{"compound": "VGe2W3", "space_group": "P4/mmm", "method": "DFT-HSE06", "N(E) within ~0.2 eV of E_F [states/eV per atom]": 0.408}
{"compound": "hexagonal Hf₆NiAl₂ intermetallic", "space_group": "P6̄2m, no. 189", "method": "BEEF-vdW", "N(E) within ~0.2 eV of E_F [states/eV per atom]": 0.968}
{"compound": "tetragonal YTiRu₂ intermetallic", "space_group": "P4/mmm, no. 123", "method": "SCAN+rVV10", "N(E) within ~0.2 eV of E_F [states/eV per atom]": 0.413, "⟨v_F⟩ [10⁵ m/s]": 6.705}
{"compound": "orthorhombic vanadium tungsten boride VWB₂", "space_group": "Amm2, no. 38", "system": "pressure: 10 GPa", "method": "DFT-PBEsol", "N(E) within ~0.2 eV of E_F [states/eV per atom]": 0.422, "⟨v_F⟩ [10⁵ m/s]": 4.965}
{"compound": "rhombohedral scandium tin antimonide Sc₂SnSb", "space_group": "R3̄m, no. 166", "system": "lattice fixed to that of Sc₂SnAs", "method": "LAK", "N(E) within ~0.2 eV of E_F [states/eV per atom]": 0.311, "⟨v_F⟩ [10⁵ m/s]": 6.929}
{"compound": "rhombohedral Sr₂RuGa intermetallic", "space_group": "R3m, no. 160", "system": "ε_biax = +0.75% in the (0001) plane", "method": "WC+SOC", "N(E) within ~0.2 eV of E_F [states/eV per atom]": 0.831, "⟨v_F⟩ [10⁵ m/s]": 3.529}
{"compound": "trigonal Al₃Rh₂ intermetallic", "space_group": "P3̄m1, no. 164", "method": "AM05", "N(E) within ~0.2 eV of E_F [states/eV per atom]": 0.572}
{"compound": "cubic ScPtRhIn intermetallic", "space_group": "F4̄3m, no. 216", "method": "DFT (LDA)", "N(E) within ~0.2 eV of E_F [states/eV per atom]": 0.722, "⟨v_F⟩ [10⁵ m/s]": 4.651}
{"compound": "tetragonal NbCoGa₂ intermetallic", "space_group": "P4/mmm, no. 123", "system": "ε_[100] = -3%, uniaxial", "method": "DFT-PBEsol", "N(E) within ~0.2 eV of E_F [states/eV per atom]": 0.525, "⟨v_F⟩ [10⁵ m/s]": 3.780, "spin polarization P close to the Fermi level [%]": 15.82, "maximum atom-resolved spin moment [μB]": 0.296, "energy difference ΔE with respect to the unstrained lattice [meV/atom]": 6.980, "uniaxial stress (+ tensile, − compressive) [GPa]": -5.543}
{"compound": "BaZn3Al", "space_group": "I4mm", "method": "r2SCAN+rVV10", "N(E) within ~0.2 eV of E_F [states/eV per atom]": 0.563}
{"compound": "tetragonal Y₂RuZn intermetallic", "space_group": "P4/mmm, no. 123", "method": "DFT-r2SCAN", "N(E) within ~0.2 eV of E_F [states/eV per atom]": 0.646, "Drude plasma energy ħω_p averaged over directions [eV]": 5.201, "free-carrier plasma energy in the ab plane [eV]": 5.174, "intraband plasma frequency ω_p (E ∥ c) [eV]": 5.255, "direction-averaged ρλ [10⁻¹⁶ Ω m²]": 11.11, "ρλ figure of merit for basal-plane transport [10⁻¹⁶ Ω m²]": 10.85}
{"compound": "tetragonal MoFe₂Ni intermetallic", "space_group": "P4/mmm, no. 123", "system": "pressure: 2.5 GPa", "method": "PBEsol+SOC", "remark": "doubtful", "N(E) within ~0.2 eV of E_F [states/eV per atom]": 0.730, "maximum atom-resolved spin moment [μB]": 1.235, "maximum magnitude of the site-projected orbital moment [μB]": 0.041}